First-principles data

| formula | space group | system | method | remark | result |
|---|---|---|---|---|---|
| Ta₂Si | I4/mcm, No. 140 | - | GGA-PBE | - | average volume per atom 16.2 Å³/atom |
| ScGaAl₂N₄ | P4̄2m, No. 111 | - | GLLB-SC | - | calculated direct gap Eg,dir 5.293 eV |
| InGa₂Al₂Sb₅ | Imm2, No. 44 | +2% biaxial strain in the (100) plane | GGA-PBEsol | - | d_max from Sb to its first coordination shell 2.822 Å; out-of-plane strain normal to (100) -1.147 % |
| NbBSi2 | R3m | - | PET-OMat-S (machine-learned potential) | doubtful: it relaxed to a cell whose proportions differ from the given one's by over 8% | Voigt–Reuss–Hill shear modulus 51.13 GPa; isotropic Young's modulus in the Voigt–Reuss–Hill (VRH) scheme 136.8 GPa; elastic constant C11 204.2 GPa; elastic constant C12 96.72 GPa; elastic constant C13 116.5 GPa; elastic constant C33 192.0 GPa |